First-principles data

Calculations on Li on Ga's site next to Zn on Ga's site in wurtzite GaN (P63mc) (charge -1, spin 1, about Cs symmetry, nucleus: Ga with 4 N at 1.92 to 1.96 Å, 4.78 Å from the atom with the most spin, mean of 2 alike) with PBEsol on HSE06 geometries (remark: the isotropic part lacks core polarization) yield an isotropic ⁶⁹Ga hyperfine coupling a of -41.5 MHz and an axial ⁶⁹Ga hyperfine coupling b (A∥ = a + 2b) of -0.90 MHz.